Computed values

4H-SiC in P63mc, Be on Si's site next to Ga on Si's site, in its lowest form at each charge | HSE06 (remark: the spin is unsure; not checked against measurements) | acceptor ionization energy (0/-1) 0.36 eV | pressure coefficient of the (0/-1) transition level relative to the valence band maximum 1 meV/GPa | ∂(E_CBM − ε(0/-1))/∂P 1 meV/GPa
alpha-cristobalite SiO2 (101) surface carrying 4.9 × 10¹⁴ single silanols/cm², band of the torsion of OH bonded to Si (one mode per cell) at the reacting site after the step Ge-O-H* + Hf(NMe2)4 → Ge-O-Hf(NMe2)3* + HNMe2 (earlier: GeCl4 binds at O-H and loses Cl as HCl, then H2O replaces the grafted group's Cl with OH, releasing HCl (three times)), cell area 1.6 nm² | r2SCAN+rVV10 (remark: not checked against measurements; the product may have lower forms) | infrared intensity I⊥ (per cell, field perpendicular to the surface plane) 20 km/mol
adatom of Ni on free-standing puckered monolayer SnSe | HSE06 (remark: the same atoms are lower as another defect; such sites, shapes and spins missed their lab check) | height of the Ni atom above the outermost atomic plane (q = +1) 0.31 Å | net atomic charge of Ni from Bader analysis, charge state +1 0.25 e | net spin polarization N_↑ − N_↓ in the 0 charge state 0.0 Bohr magnetons | shortest Ni–Se bond length, charge state 0 2.27 Å | height of the Ni atom above the outermost atomic plane (q = 0) 0.06 Å | net atomic charge of Ni from Bader analysis, charge state 0 -0.08 e
monoclinic Ga2O3, Ca incorporated on the Ga sublattice neighboring F incorporated on the O sublattice (CaGa–FO), charge +1, spin 1/2, on the O site with 3 Ga at a mean 1.91 Å and the Ga site with 6 O at a mean 2.00 Å, about C1 symmetry, nucleus: O with 3 Ga at 1.86 to 1.95 Å, 2.78 Å from the atom with the most spin | HSE06 | ¹⁷O isotropic hyperfine coupling constant -6.95 MHz | anisotropic ¹⁷O hyperfine coupling constant b (A∥ = a + 2b) -6.96 MHz | ¹⁷O quadrupole coupling constant 6.71 MHz | asymmetry parameter of the electric-field-gradient (EFG) tensor 0.16 | Voronoi atomic spin population ρ 0.037 electrons | s contribution to the site's PAW-sphere spin magnetisation 0.001 electrons
H loss from adsorbed CoH(PF3)4 to give Co(PF3)4* and H* on the Co/Si termination of CoSi(100) after preadsorption of 5.1 P atoms nm⁻², surface cell area 1.56 nm² | r2SCAN+rVV10//rev-vdW-DF2 (remark: the same calculation in rev-vdW-DF2 missed its lab check on clean surfaces' barriers; the slab's lower magnetic state isn't used; it binds differently on the clean surface; the clean surface's cell may differ in width; the clean surface's value is doubtful) | ΔΔE_TS (covered − clean, each vs. gas phase) 0.98 eV
the reactant complex of the gas-phase insertion AlF3 + SiHCl → Al(SiHClF)F2, singlet | PW6B95-D3(BJ)//ωB97X-D3(BJ) (remark: not checked against measurements) | enthalpy relative to the separated reactants at 298 K -135.5 kJ/mol
Ge–Ge bond oxidation in Ge(OH)F2-GeH3 (a germanium cluster model) by H2O2 in aqueous solution, 1 M etchant, +3 explicit H2O, multi-step oxidation | ωB97M-V/SMD//B3LYP-D4 (remark: this method missed its lab check; B3LYP-D4 and ωB97M-V disagree, so the saddle may be misplaced; a lower path may exist; ωB97M-V's barriers for Ge and SiGe are far above those from measured etch rates) | gas-phase electronic contribution to the activation free energy at 25 °C 75.0 kJ/mol | continuum solvation component of the Gibbs free energy barrier at 25 °C -4.7 kJ/mol | contribution of the zero-point energy change to the free energy of activation at 25 °C -8.3 kJ/mol | finite-temperature enthalpy correction to the Gibbs free energy barrier (without ZPVE) at 25 °C 1.1 kJ/mol | ΔG‡ − ΔH‡ at 25 °C (entropic term, −TΔS‡) 48.1 kJ/mol
Sn-doped polar orthorhombic ZrO2 (Pca2₁) with Sn on 6.25% of cation sites, (001) film with εxx = εyy = -2% in the film plane, one Zr30Sn2O64 SQS supercell, homogeneous reversal via space group Pbcm, O atoms traversing the cation planes | PBEsol (remark: not checked against measurements) | energy of the switched state referenced to the as-built state, dopants staying on the same sites 0.2 meV per formula unit | Ps along c (ΔP/2) 65.9 μC/cm2
gas-phase oxidative addition Rh(C2H4)Cp + SiHCl3 → RhH(SiCl3)(C2H4)Cp | transition-state theory with Eckart tunneling on ωB97M-V//ωB97X-D3(BJ) (remark: this method missed its lab check on rates; overstated, as the saddle lies below the reactants; may be far slower at low pressure) | log10 of the reaction efficiency k/k_coll at 100 °C in the high-pressure limit -2.7 | log10 of the reaction efficiency k/k_coll at 200 °C in the high-pressure limit -3.4 | log10 of the reaction efficiency k/k_coll at 300 °C in the high-pressure limit -3.8 | log10 of the reaction efficiency k/k_coll at 400 °C in the high-pressure limit -4.1
amorphous TaN with one added In atom, largest-void insertion with ionic relaxation, mean of the per-site values | r2SCAN (remark: this method missed its lab check; a learned potential made the glass; an estimate, as the glass settled further at some sites; single hops understate the barrier to diffusion) | E_sol(TS) of the lowest-barrier hop, ref. bulk In 5.47 eV
interstitial O atom near the interface of Al2O3 with Al0.25Ga0.75N(0001), 5.9 Å into the Al0.25Ga0.75N from interface 1, the Ga face, (0001), of Al0.25Ga0.75N against Al2O3, bonded to 1 Al + 3 Ga at charge +2, bonded to 1 Al + 2 Ga at charge -2 | TASK (remark: one site in one model; a metastable level in HSE06; the same calculation in HSE06 missed its lab check) | ε(0/-1) − E_VBM, Al0.25Ga0.75N 2.99 eV
(10-14) surface of CoCl2 with one extra CoCl2 unit, reaction CoI* + Cl* → CoClI(g) at the added Co atom (originally bonded to 4 Cl), 1.49 nm² surface cell | RPBE//r2SCAN+rVV10 (remark: not checked against measurements; its electronic state is in doubt) | E_des of the etch product 0.36 eV
gaseous BCl2(hfac)⁺, doublet, cation of: dichloro(hexafluoroacetylacetonato)borane | ωB97X-D3(BJ) | zero-point vibrational energy (ZPVE) 2.076 eV
hexagonal GaN, Be incorporated on the Ga sublattice neighboring the F interstitial (Be_Ga–F_i), charge -1, spin 1/2, about Cs symmetry, nucleus: N with 3 Ga at 1.87 to 1.92 Å and 1 F at 2.05 Å, with the most spin | r2SCAN on HSE06 geometries | quadrupolar coupling constant CQ for nitrogen-14 3.48 MHz | Voronoi atomic spin population ρ 0.749 electrons
O-vacancy defect near the HfO2(100) (orthorhombic)/SiO2 (amorphous) interface, a-SiO2 side, 4.4 Å from interface 1, site with 2 Si nearest neighbors | HSE06 (remark: one site in one model; a metastable level; this method missed its lab check; includes rebonding) | configuration-coordinate difference ΔQ between the +1 and 0 charge states 15.5 amu^½ Å
dissociation of adsorbed CH3CH2I into adsorbed CH3CHI and H on Cl-precovered Mo(110) (8.9 Cl atoms per nm²), surface cell area 1.12 nm² | rev-vdW-DF2 (remark: this method missed its lab check on clean surfaces' barriers; the layer rearranges into a higher form than its reference, and a lower one may exist; the clean surface's value is doubtful; it binds differently on the clean surface) | ΔΔE_TS (covered − clean, each vs. gas phase) 2.63 eV